BiFeSr2O6 (P4/mmm), constrained to the Sr2FeNbO6 lattice by DFT (r2SCAN) -> average nearest-neighbour interatomic distance 2.107 Å, ⟨d⟩ from the Bi site to its 6 NNs 2.012 Å
RhAl2 (P4/mmm) by DFT (LDA) (remark: doubtful: it includes the strain energy of another functional's geometry) -> formation energy -0.69 eV per atom
Al4TeSeS2 (P3m1), constrained to the Ga4TeSeS2 lattice by PBE+D3(BJ) -> second-order elastic constant C33 43.37 GPa, second-order elastic constant C44 12.74 GPa
wurtzite GaAs (P63mc), +1.5% biaxial strain in the (0001) plane by DFT (PBEsol) -> ΔE vs. the undeformed cell 5.044 meV atom⁻¹, ⟨σ∥⟩ (tension positive) 2.321 GPa